Computed values

Fe2CoPt5 (P4/mmm) / PBEsol / formation energy per atom -0.18 eV atom⁻¹
Ba3Ti2SnO9 (Cmmm) / MACE-MPA-0 (machine-learned potential) / formation energy per atom -2.92 eV atom⁻¹
ZrTi2PdSi4 (Pmmm) / PET-OMat-S (machine-learned potential) / formation energy per atom -0.46 eV atom⁻¹
YTe (P-6m2) / PBEsol / formation energy per atom -1.36 eV atom⁻¹